{"compound": "Ge-I", "system": "Te-vacancy complex, in the lowest form on its migration path", "method": "HSE06", "remark": "the same calculation in r2SCAN missed its lab check", "relaxation volume of the defect with charge -2, electron chemical potential at the VBM [Å³]": -6.3, "ΔV_rel (q = -2, E_F = E_C) [Å³]": -22.5}
{"compound": "wurtzite AlN", "space_group": "P63mc", "system": "Co at the Al position", "method": "r2SCAN with HSE06 band edges", "remark": "this method missed its lab check", "most positive stable charge state [e]": 2}
{"compound": "a-Si3N4 with 4.3 NH2/nm² and 4.3 NH/nm²", "system": "reaction N-H* + MoO2Br2 → N-MoO2Br* + HBr at a full inhibitor layer of acetic acid (bound by AcOH + NH2* → C2H3O2* + NH3; 4.3 per nm²), 1.16 nm² cell", "method": "HSE06-D3(BJ)//r2SCAN+rVV10", "remark": "not checked against measurements; its edge-sharing tetrahedra may be unusually reactive; one patch of a glass that a learned potential made; the slab has a lower form", "apparent activation energy relative to the separated reactants [eV]": 0.36, "activation energy from the adsorbed state [eV]": 1.51, "transition-state energy difference between the inhibited and uninhibited surfaces (inhibited − uninhibited, each at its best site) [eV]": 1.55, "energy change of reaction from isolated reactants to adsorbed products [eV]": -0.22, "reaction energy including product desorption, relative to the separated reactants [eV]": -0.21}
{"compound": "CH2CCHCCH on the Si-terminated PtSi(011) surface (axes b < a < c)", "method": "RPBE//rev-vdW-DF2", "remark": "the same calculation in rev-vdW-DF2 missed its lab check", "energy of adsorption (negative = exothermic) [eV]": -2.44, "formation energy referenced to gas-phase CH4 and H2 [eV]": 7.20}